Computed values

Compound & Space group & Theory & States at the Fermi level [per eV per atom] \\
\hline
TiMnPd2 & I4/mmm & r²SCAN & 0.41 \\
τ-Ni$_{21}$B$_6$Sb$_2$ & - & r²SCAN & 0.61 \\
zirconium titanium arsenide Zr$_2$TiAs$_2$ & P4/mbm, No. 127 & r²SCAN & 0.36 \\
Ti$_2$Cu$_2$In intermetallic & P4/mbm, No. 127 & r²SCAN & 0.25 \\
barium titanium iridium oxide Ba$_2$TiIrO$_6$ & Fm$\bar{3}$m, No. 225 & r²SCAN & 0.32 \\
scandium ruthenium arsenide ScRuAs & Ima2, No. 46 & r²SCAN & 0.34 \\
Ni$_6$Cu$_5$Ga intermetallic & Immm, No. 71 & r²SCAN & 0.62 \\
TaMnFe$_4$ intermetallic & F$\bar{4}$3m, No. 216 & r²SCAN & 0.44 \\
palladium platinum copper germanide PdPtCuGe & F$\bar{4}$3m, No. 216 & r²SCAN & 0.45 \\
gadolinium nickel antimonide GdNiSb$_2$ & P4/nmm, No. 129 & r²SCAN & 0.55 \\
Mn2Al5Ge5 & Cmcm & r²SCAN & 0.34 \\
yttrium iridium aluminum boride Y$_2$Ir$_5$AlB$_2$ & P4/mbm, No. 127 & r²SCAN & 0.18 \\
silver rhodium fluoride Ag$_3$RhF$_7$ & Cm, No. 8 & r²SCAN & 0.57 \\
calcium lutetium titanium oxide Ca$_3$LuTi$_4$O$_{12}$ & Pm, No. 6 & r2SCAN+U & 0.16 \\
Sc3Cu4Ga2 & C2/m & r²SCAN & 0.47 \\
SrLaSn$_2$ intermetallic & Pmc2$_1$, No. 26 & r²SCAN & 0.62 \\
Ti3RhAl2C & Fd-3m & r²SCAN & 0.55 \\
Sc$_4$Co$_3$Al$_{16}$ intermetallic & P4/mmm, No. 123 & r²SCAN & 0.24 \\
molybdenum ruthenium boride Mo$_2$Ru$_6$B & Fm$\bar{3}$m, No. 225 & r²SCAN & 0.50 \\
Sr$_6$Ag$_5$Sn intermetallic & Cmmm, No. 65 & r²SCAN & 0.60 \\
copper chromium tin selenide CuCr$_4$SnSe$_8$ & F$\bar{4}$3m, No. 216 & r²SCAN & 0.28 \\
Ni$_3$Ge$_2$S$_2$ & R$\bar{3}$m, No. 166 & r²SCAN & 0.59 \\
sodium uranium selenide NaU$_2$Se$_6$ & Immm, No. 71 & r2SCAN+rVV10 & 0.12 \\
Sr$_3$PdAg intermetallic & P2$_1$/c, No. 14 & r²SCAN & 0.57 \\
rubidium mercury platinum bromide Rb$_2$HgPtBr$_6$ & Fm$\bar{3}$m, No. 225 & r2SCAN+rVV10 & 0.060 \\
Ni$_3$Zn intermetallic & Cmmm, No. 65 & r²SCAN & 0.76 \\
NbCrNi intermetallic & Amm2, No. 38 & r²SCAN & 0.96 \\
C15b YMgNi$_4$ & - & r²SCAN & 0.60 \\
EuBN$_2$ & R$\bar{3}$c, No. 167 & r²SCAN & 0.27 \\
Sc5Mg2Hf & I4/mmm & r²SCAN & 0.84 \\
MgAg$_2$Zn$_4$ intermetallic & Cm, No. 8 & r²SCAN & 0.23 \\
WRu$_2$ intermetallic & C2/m, No. 12 & r²SCAN & 0.69 \\